Simulation summary

- WMoS3Se (Cm), sheet, 2 layers: PBE+D3(BJ) (remark: doubtful) ionization potential 5.6 eV